Simulation summary

formula & symmetry & case & method & remark & result \\
\hline
dissociation of adsorbed H2 into 2 adsorbed H on Ir(211) precovered with 2.2 MeCp per nm² & - & supercell area of 1.82 nm² & harmonic transition-state theory on optB88-vdW//rev-vdW-DF2 & the same calculation in rev-vdW-DF2 missed its lab check on clean surfaces' barriers; it may split as it lands; the barrier may be too high, as the path starts above the reactants' lowest state; the saddle is mainly another motion than the bond's breaking & log10(kf/s⁻¹) at 200 °C 7.5; log10(kf/s⁻¹) at 300 °C 8.2; log10(kf/s⁻¹) at 400 °C 8.7 \\
wurtzite GaN with 33.3% Lu on the cation sublattice & - & (0001) film, in-plane biaxial strain +2%, a single quasi-random Ga32Lu16N48 configuration, best (lowest) unconstrained path found for reversing P in 48 f.u. & r2SCAN+rVV10 & - & transition-state volume per cation 26.39 Å³; transition-state c/a ratio 1.517; computed Eg (at the transition state) 1.88 eV \\
ZrSiO4 & I41/amd & P on Si's site next to P on Si's site, charge 0, Cs symmetry, atom: the defect's P with the shorter distance to its nearest O, with 4 O as neighbours & DFT (r2SCAN) & the structure may be metastable in r2SCAN & largest eigenvalue of the on-site force-constant matrix (all other atoms held fixed) 72.6 eV/Å²; on-site force constant along the intermediate principal axis (all other atoms fixed) 59.0 eV/Å²; on-site force constant along the softest direction (all other atoms fixed) 53.9 eV/Å² \\
hydroxylated rutile SnO2(110), with 4.7 terminal OH and 4.7 bridging OH per nm² & - & ordered monolayer of the aminosilane C14H16F17NSi (O-H* + R-SiMe2(NMe2) → O-SiMe2R* + HNMe2, R = 1H,1H,2H,2H-perfluorodecyl) & r2SCAN+rVV10 on rev-vdW-DF2 geometries & not checked against measurements; sensitive to the slab's thickness; a small difference, which magnifies errors & ΔE_rxn per additional molecule for a coverage change from 2.33 to 3.11 nm⁻² (exothermic if negative) 0.1 eV \\